Calculated properties

α-cristobalite SiO2(101) surface with 4.9 single silanol groups per nm², band of the rock of CH3 bonded to C (mixed with the bend of CH bonded to two C and Hf; the higher in wavenumber of 2 such; 3 modes per cell) at the reacting site after the step O-H* + Hf(MeCp)2Me(OMe) → O-Hf(MeCp)2(OMe)* + CH4, A_cell = 1.6 nm² by DFT-PBEsol (remark: not checked against measurements; the product may have lower forms) → infrared intensity (per cell, field normal to the surface) 100 km/mol
amorphous In-Ga-Zn-O (In:Ga:Zn = 4:2:3), O atom (bonded to 3 In; 2.76 Å from the defect) at interstitial H (charge -1; as H on metal; nearest metals In at 1.8 Å, In at 2.1 Å, Zn at 2.5 Å, Ga at 2.5 Å and Zn at 3.2 Å) by LAK on r2SCAN geometries (remark: such values missed their lab check; a learned potential made the glass; usually not the lowest form at this charge) → quadrupole coupling C_Q of ¹⁷O 4.19 MHz
InGaZnO4 in a low-density amorphous state at 5.53 g/cm³, In atom (bonded to 5 O at 2.09 to 2.15 Å), sample 3, generated by quenching, no defect introduced by DFT-r2SCAN (remark: such values missed their lab check, which had only other elements; a learned potential made the glass) → quadrupole coupling C_Q of ¹¹⁵In 347 MHz, field-gradient asymmetry η 0.18
complexation of aqueous [TaF3(OH)2(H2O)] by HF to form [TaF4(OH)(H2O)] with loss of H2O by PBE0-D3(BJ)/SMD//B3LYP-D4 with no outer waters (remark: not checked against measurements, and ωB97M-V/SMD's mean absolute error on binding constants is 8.1 log units) → log10 of the equilibrium constant at 25 °C 8.2
gas-phase reaction WO2Br2 + SiH4 → WO2HBr + SiH3Br by PBE0-D3(BJ) (remark: not checked against measurements) → reaction enthalpy at 298 K 49.8 kJ/mol, reaction entropy at 298 K and 1 bar 26 J/(mol K)
SiClF2 on Si-terminated tetragonal MoSi2(112) by rev-vdW-DF2 (remark: some starts fell apart, so it may be short-lived) → net Bader charge on the adsorbate -0.30 e, work function change on adsorption (one adsorbate per 1.24 nm²) 0.53 eV, highest harmonic wavenumber of the adsorbate 884 cm-1
ZrO2:(Mg,Ta) in the polar Pca2₁ phase, on 3.12% and 6.25% of cation sites respectively, unstressed, one Zr29Ta2MgO64 special quasi-random structure, single-domain, long axis labelled 1, positive 3 along the polarization relative to the fluorite parent phase by DFT (LDA) (remark: not checked against measurements) → elastic constant C44 85 GPa, elastic constant C55 91 GPa, elastic constant C66 127 GPa
ZrO2 in the tetragonal P42/nmc phase with 25% cerium substitution on the cation sublattice, unstressed, disorder represented by a single Zr24Ce8O64 quasirandom cell by DFT-PBEsol (remark: the same calculation in r2SCAN+rVV10 missed its lab check) → mean static permittivity (at fixed strain) 45.6, lowest principal static permittivity (at fixed strain) 25.9, middle principal static permittivity (at fixed strain) 51.8, highest principal static permittivity (at fixed strain) 59.2
a-Al2O3 (7.2 OH/nm²), reaction O-H* + RuCp2 → O-Ru(C5H5)* + CpH (RuCp2 = bis(cyclopentadienyl)ruthenium), slab cell with a surface area of 1.11 nm² by r2SCAN+rVV10 (remark: one patch of a glass that a learned potential made; the slab has a lower form) → zero-point correction to the transition-state energy (relative to the separated reactants) 0.00 eV
the aqueous cleavage of the Si-Cl bond of SiH3-Cl by water, 3 further explicit waters, in pure water, associative path by ωB97M-V/SMD//B3LYP-D4 (remark: this method missed its lab check) → Gibbs energy barrier at 25 °C (largest rise from the reactants or any minimum reached first) 22.2 kJ/mol, log10 of the Eyring rate per bond in s⁻¹ (25 °C, in pure water) 8.9
clean Si(001)-2×1, band of the bend of SiH bonded to three Si (2 modes per cell) at the reacting site after the step SiHCl3(g) → SiCl3* + H* (at the two atoms of one dimer (bare Si and bare Si)), 2.4 nm² cell by r2SCAN+rVV10 (remark: not checked against measurements; this method's intensities are noisy on Si and Ge, and weak ones by twofold or more; the product may have lower forms) → infrared intensity (per cell, field normal to the surface) 0.7 km/mol
ordered Sc0.125Al0.875N (Cm), Ni_i, ordered alloy by DFT-HSE06 (remark: a lower state may be missing; less sure for a partly filled d or f shell; the host's gap may be too narrow; this method missed its lab check) → transition level above valence band (+2/+1) 2.01 eV, transition level below conduction band (+2/+1) 3.37 eV, transition level above valence band (+1/0) 3.09 eV, transition level below conduction band (+1/0) 2.29 eV, transition level above valence band (0/-1) 5.04 eV, transition level below conduction band (0/-1) 0.34 eV
Ag6 cluster adsorbed on monolayer WS2, unreacted adsorbed state by DFT-PBEsol (remark: the same calculation in r2SCAN+rVV10 missed its lab check; the flat form isn't level) → energy of the heaped or upright form less the flat-lying form -0.25 eV
the gas-phase oxidative addition W(CO)5 + CH4 → WH(CH3)(CO)5 by PBE0-D3(BJ)//ωB97X-D3(BJ) (remark: the same calculation in ωB97M-V missed its lab check on activation energies) → activation enthalpy at 298 K (from separated reactants, singlet path) 78.1 kJ/mol
amorphous In-Ga-Zn oxide (In:Ga:Zn = 1:1:4), O atom (neighbours Zn at 1.93 Å (which has 3 O), Zn at 1.96 Å (4 O), In at 2.08 Å (6 O), Zn at 2.25 Å (5 O); 3.24 Å from the defect) at an O vacancy (charge +1; the missing O was bonded to 4 Zn; nearest metals Zn at 1.9 Å, Zn at 1.9 Å, Zn at 2.7 Å, Zn at 2.7 Å and Zn at 3.4 Å) by LAK on r2SCAN geometries (remark: a learned potential made the glass; it may ionize in a larger cell; this form is never the stable one in HSE06) → net s spin on the atom (in its PAW sphere) 0.003 electrons, net p spin on the atom (in its PAW sphere) 0.037 electrons
dissociation of adsorbed CH3N(C)CH3 into adsorbed CH3N(C)CH2 and H on Ru(0001) by rev-vdW-DF2 → C-H distance in the transition state (breaking bond) 1.50 Å, magnitude of the transition state's imaginary frequency (rigid slab) 996 cm-1, net Bader charge on the adsorbate in the transition state -0.53 e, zero-point correction to the forward barrier -0.17 eV